Formula; Space group; Functional; Average volume per atom [Å³ per atom]
As1 Cs1 S2; R-3m; MACE-MPA-0 (machine-learned potential); 27.0
AlNbO4; F-43m; HSE; 23.4
Ag2InBS4; I-4; PET-OMat-S (machine-learned potential); 20.6
Al1 Re1 Sn1; I4mm; WC; 16.4